Calculated properties

| formula | symmetry | system | method | remark | result |
|---|---|---|---|---|---|
| WMoPt2 | Pmm2 | Au substituting for Pt (site 1 of 2), 6.25% Au | DFT-PBEsol | - | density of states within about 0.4 eV of the Fermi level 0.659 states/eV per atom |
| ScNi2Si2 | I4/mmm, #139 | neutral vacancy on the Ni sublattice (V_Ni), 25-atom supercell | DFT-r2SCAN | doubtful: the average over energy may be far from the value at the Fermi level itself, and can even change the other way | density of states within about 0.4 eV of the Fermi level 0.580 states/eV per atom |
| AgCuAl3 | P3m1, #156 | Ag-site Pb (Pb_Ag) (site 3 of 3), substitution level 1/9 | RPBE | - | density of states within about 0.4 eV of the Fermi level 0.275 states/eV per atom |
| CuAl7 | C2/m | neutral Al vacancy (site 4 of 4), 24-atom cell | DFT-PBEsol | - | density of states within about 0.4 eV of the Fermi level 0.405 states/eV per atom |
| post-perovskite CaRhO3 | - | O-site N (N_O) (4-fold site), with 16.7% nitrogen | DFT-r2SCAN | - | density of states within about 0.4 eV of the Fermi level 0.217 states/eV per atom; spin polarisation near the Fermi level 27.09 %; net spin moment of the cell 0.984 μB; largest spin moment on one atom 0.289 μB |
| D88 pentatitanium trisilicide | - | Si-site Ge (Ge_Si), with 16.7% germanium | DFT-PBEsol | - | density of states within about 0.4 eV of the Fermi level 0.697 states/eV per atom |
| TaNbC | P2/m, #10 | C-site Cl (Cl_C) (next to 2 Nb and 4 Ta), 25% chlorine, +1% biaxial epitaxial strain on (001), i.e. {10-10} referred to the hexagonal parent cell | DFT-r2SCAN | - | density of states within about 0.4 eV of the Fermi level 0.466 states/eV per atom |
| HfTi7N4 | Amm2, #38 | neutral vacancy on the Ti sublattice (V_Ti) (site 3 of 4), 24-atom supercell | DFT-PBEsol | - | density of states within about 0.4 eV of the Fermi level 0.606 states/eV per atom |
| NiAs-type scandium monotelluride | - | +1% biaxial strain in the (0001) plane | DFT-PBE | - | density of states within about 0.4 eV of the Fermi level 0.745 states/eV per atom |
| W3MoGeSi7 | Pmm2, #25 | neutral Ge antisite on the W site (Ge_W) (next to 1 Ge and 9 Si), 24-atom supercell | DFT-PBEsol | - | density of states within about 0.4 eV of the Fermi level 0.281 states/eV per atom |
| CaCuPt4 | Cmmm, #65 | - | revPBE | - | density of states within about 0.4 eV of the Fermi level 0.753 states/eV per atom; energy of mixing from CaCu5 and CaPt5 in the P6/mmm structure -41.24 meV/atom |
| Be2Ta | Fd-3m, #227 | Ta-site Mo (Mo_Ta), substitution level 1/8 | DFT-PBEsol | - | density of states within about 0.4 eV of the Fermi level 0.601 states/eV per atom |
| ThRhGa | P31m, #157 | neutral Th antisite on the Rh site (Th_Rh) (next to 6 Ga and 3 Th), 27-atom supercell | DFT-PBEsol | - | density of states within about 0.4 eV of the Fermi level 0.644 states/eV per atom |
| WMoC2 | Pmm2 | neutral C vacancy (next to 4 Mo and 2 W), 32-atom cell | DFT-PBEsol | doubtful | density of states within about 0.4 eV of the Fermi level 0.263 states/eV per atom |
| C15 HfNi2 | Fd-3m | Ir substituting for Ni, 1 in 16 | DFT-PBE | - | density of states within about 0.4 eV of the Fermi level 0.782 states/eV per atom |
| TiMoC | I-4m2 | - | DFT (LDA) | - | density of states within about 0.4 eV of the Fermi level 0.627 states/eV per atom |
| GeSi6C6Sn | Cm, #8 | neutral vacancy on the C sublattice (V_C) (site 5 of 6), 42-atom supercell | DFT-PBE | - | density of states within about 0.4 eV of the Fermi level 0.193 states/eV per atom |
| Li6AgZn | R-3m, #166 | - | r²SCAN+SOC | - | density of states within about 0.4 eV of the Fermi level 0.389 states/eV per atom |
| V2FeCo5N2 | Fmmm, #69 | - | DFT-PBEsol | - | density of states within about 0.4 eV of the Fermi level 1.152 states/eV per atom; spin polarisation near the Fermi level -23.54 %; largest spin moment on one atom 1.552 μB; energy of mixing from VFe3N and VCo3N in the P4/mmm structure -8.284 meV/atom |
| HfTa3C4 | Pm-3m, #221 | neutral Hf antisite on the Ta site (Hf_Ta), 32-atom supercell | DFT-PBE | doubtful | density of states within about 0.4 eV of the Fermi level 0.300 states/eV per atom |
| ZnCdO2 | P4/mmm | - | DFT-PBEsol | - | density of states within about 0.4 eV of the Fermi level 0.141 states/eV per atom; shear modulus (Hill average) 54.12 GPa; Young's modulus (Hill average) 146.0 GPa; energy of mixing from CdO and ZnO in the Fm-3m structure 105.7 meV/atom; Poisson's ratio (Hill average) 0.348; longitudinal speed of sound in a polycrystal 5.543 km/s |
| CoNi3Si4 | Pmn21, #31 | Ni-site Ag (Ag_Ni) (next to 4 Ni and 6 Si), with 16.7% silver | DFT-PBEsol | - | density of states within about 0.4 eV of the Fermi level 0.280 states/eV per atom |
| lithium (Li) | Im-3m, #229 | Y on a lattice site (Y_Li), substitution level 1/54 | DFT (LDA) | - | density of states within about 0.4 eV of the Fermi level 0.534 states/eV per atom |
| BaSrZrNbO6 | F-43m, #216 | - | DFT-PBE | doubtful | density of states within about 0.4 eV of the Fermi level 0.194 states/eV per atom |
| TiW2SnS8 | C2/m | - | DFT (LDA) | - | density of states within about 0.4 eV of the Fermi level 0.421 states/eV per atom |
| In3NAs2 | P3m1, #156 | As-site Ge (Ge_As) (site 1 of 2), with 25% germanium | DFT (LDA) | - | density of states within about 0.4 eV of the Fermi level 0.206 states/eV per atom |
| La5Pb3 | P63/mcm | Cd substituting for Pb, 16.7% Cd | DFT-PBEsol | - | density of states within about 0.4 eV of the Fermi level 1.235 states/eV per atom |
| Zr3TiTe8 | P2/m, #10 | - | DFT-PBE | doubtful: the average over energy may be far from the value at the Fermi level itself, and can even change the other way | density of states within about 0.4 eV of the Fermi level 0.376 states/eV per atom |
| BaSrRu2O6 | Amm2, #38 | neutral native O interstitial (O_i), 30-atom supercell | DFT (LDA) | - | density of states within about 0.4 eV of the Fermi level 0.562 states/eV per atom |
| Mo2CuNiAl8 | P4/mmm, #123 | Al-site Si (Si_Al), substitution level 1/16 | DFT-PBEsol | - | density of states within about 0.4 eV of the Fermi level 0.199 states/eV per atom |
| IrPtPd2Si4 | Pm, #6 | - | DFT-r2SCAN | - | density of states within about 0.4 eV of the Fermi level 0.216 states/eV per atom |
| Na2Al2SiGe | P4mm, #99 | - | DFT-r2SCAN | - | density of states within about 0.4 eV of the Fermi level 0.114 states/eV per atom |